Calculated properties

1. gas-phase dissociative electron attachment e⁻ + TeMe(NHtBu) → Te(NHtBu)⁻ + CH3: PBE0-D3(BJ)//ωB97X-D3(BJ) (remark: not checked against measurements) reaction threshold energy from thermochemistry at 0 K 0.60 eV
2. gas-phase dissociative ionization e⁻ + Hdmamp → (CH3)2NCHC(CH3)2OH + H⁺ + 2 e⁻, parent molecule: 1-dimethylamino-2-methyl-2-propanol: CCSD(T)//ωB97X-D3(BJ) reaction threshold energy from thermochemistry at 0 K 17.54 eV
3. gas-phase dissociative electron attachment e⁻ + LaH(OiPr)2 → LaH(OiPr)⁻ + OiPr: PBE0-D3(BJ)//ωB97X-D3(BJ) (remark: not checked against measurements) reaction threshold energy from thermochemistry at 0 K 4.07 eV
4. the gas-phase dissociative electron attachment e⁻ + Mo(CO)(NH3) → Mo(NH3)⁻ (as loosely held pieces) + CO: ωB97M-V//ωB97X-D3(BJ) (remark: not checked against measurements) reaction threshold energy from thermochemistry at 0 K 0.58 eV
5. gas-phase dissociative electron attachment e⁻ + SeMe(NEt2) → SeMe⁻ + NEt2: r2SCAN-D4//ωB97X-D3(BJ) (remark: not checked against measurements) reaction threshold energy from thermochemistry at 0 K 0.12 eV
6. gas-phase dissociative electron attachment e⁻ + AsH(OiPr)2 → AsH(OiPr)⁻ + OiPr: B2GP-PLYP-D3(BJ)//ωB97X-D3(BJ) (remark: not checked against measurements) reaction threshold energy from thermochemistry at 0 K 2.24 eV
7. the gas-phase dissociative ionization e⁻ + NbF5(thf) → NbF5 + THF⁺ + 2 e⁻, thf: tetrahydrofuran: ωB97M-V//ωB97X-D3(BJ) (remark: not checked against measurements) reaction threshold energy from thermochemistry at 0 K 10.41 eV
8. the gas-phase dissociative electron attachment e⁻ + AsMe2(NEtMe) → AsMe2 + NEtMe⁻: ωB97M-V//ωB97X-D3(BJ) (remark: not checked against measurements) reaction threshold energy from thermochemistry at 0 K 1.81 eV
9. gas-phase dissociative electron attachment e⁻ + NbCl5(OMe2) → NbCl5⁻ + Me2O: B2GP-PLYP-D3(BJ)//ωB97X-D3(BJ) (remark: not checked against measurements) reaction threshold energy from thermochemistry at 0 K -2.24 eV
10. gas-phase dissociative ionization e⁻ + AlMe2(OCH2CF3) → AlMe(OCH2CF3) + CH3⁺ + 2 e⁻: CCSD(T)//ωB97X-D3(BJ) (remark: not checked against measurements) reaction threshold energy from thermochemistry at 0 K 13.37 eV
11. gas-phase dissociative electron attachment e⁻ + As(NEt2)2(OH) → As(NEt2)(OH) + NEt2⁻: PBE0-D3(BJ)//ωB97X-D3(BJ) (remark: not checked against measurements) reaction threshold energy from thermochemistry at 0 K 1.78 eV
12. gas-phase dissociative electron attachment e⁻ + GaCl2(hfac) → GaCl2⁻ + hfac, hfac: hexafluoroacetylacetonato: PBE0-D3(BJ)//ωB97X-D3(BJ) (remark: not checked against measurements) reaction threshold energy from thermochemistry at 0 K 1.32 eV
13. the gas-phase dissociative electron attachment e⁻ + Hf(OMe)4(PMe3) → Hf(OMe)3(PMe3) + OCH3⁻: ωB97M-V//ωB97X-D3(BJ) (remark: not checked against measurements) reaction threshold energy from thermochemistry at 0 K 3.57 eV
14. the gas-phase dissociative ionization e⁻ + Mo(CO)5(thf) → Mo(CO)5 + THF⁺ + 2 e⁻, thf: tetrahydrofuran: r2SCAN-D4//ωB97X-D3(BJ) (remark: not checked against measurements) reaction threshold energy from thermochemistry at 0 K 10.05 eV
15. gas-phase dissociative ionization e⁻ + Mg(OiPr)2 → Mg(OiPr)⁺ (rearranged) + OiPr + 2 e⁻: r2SCAN-D4//ωB97X-D3(BJ) (remark: not checked against measurements) reaction threshold energy from thermochemistry at 0 K 10.96 eV
16. Cr(CO)3(OH2)⁻ + CO channel of dissociative attachment to Cr(CO)4(OH2) in the gas phase: r2SCAN-D4//ωB97X-D3(BJ) (remark: not checked against measurements; the double hybrid and the other functionals disagree; a ground state's spin is unsure) reaction threshold energy from thermochemistry at 0 K 0.74 eV